r²SCAN run on Sc₂WRu₃ (No. 164) finished: interband ε2 at 0.5 eV = 28, interband ε2 at 0.75 eV = 37, interband ε2 at 1 eV = 27, interband ε2 at 1.25 eV = 27, interband ε2 at 1.5 eV = 31, interband ε2 at 2 eV = 32
r²SCAN run on LaMg4Zn (P-62m) finished: interband ε2 at 3 eV = 8.5, interband ε2 at 5 eV = 3.6
r²SCAN run on PuSe (No. 166) finished: interband ε2 at 0.5 eV = 39, interband ε2 at 0.75 eV = 35, interband ε2 at 1 eV = 33, interband ε2 at 1.25 eV = 20, interband ε2 at 1.5 eV = 12, interband ε2 at 2 eV = 8.0
r²SCAN run on Mg2Ag4Ga5 (Immm) finished: interband ε2 at 3 eV = 11, interband ε2 at 5 eV = 2.9
r²SCAN run on WMo2 (C2/m) finished: interband ε2 at 0.5 eV = 20, interband ε2 at 0.75 eV = 23, interband ε2 at 1 eV = 21, interband ε2 at 1.25 eV = 18, interband ε2 at 1.5 eV = 20, interband ε2 at 2 eV = 29
r²SCAN run on Ca₂Cu₄GeSi₃ (No. 115) finished: interband ε2 at 3 eV = 11, interband ε2 at 5 eV = 8.2
r²SCAN run on Sc₃ZrCo₂ (No. 26) finished: interband ε2 at 0.5 eV = 67, interband ε2 at 0.75 eV = 40, interband ε2 at 1 eV = 29, interband ε2 at 1.25 eV = 26, interband ε2 at 1.5 eV = 23, interband ε2 at 2 eV = 20
r²SCAN+rVV10 run on BaBi₂ (No. 12) finished: interband ε2 at 3 eV = 10, interband ε2 at 5 eV = 6.1